- molybdenite (MoS₂) in P6₃/mmc, nitrogen at the sulfur position complexed with tungsten at the molybdenum position, 2H structure with measured lattice constants, Cs-symmetric defect in charge state -1: r2SCAN bond length N-W (at the defect) 1.998 Å, net spin moment 0 μB